| Compound | Functional | Remark | Bond dissociation energy at 0 K [eV] |
|---|---|---|---|
| the gas-phase dissociation GeH(SiH3) → GeH + SiH3 | r2SCAN-D4//ωB97X-D3(BJ) | not checked against measurements | 2.31 |
| reaction RhCl(PF₃)(g) → RhCl(g) + PF₃(g) | ωB97M-V//ωB97X-D3(BJ) | not checked against measurements; a ground state's spin is unsure | 1.64 |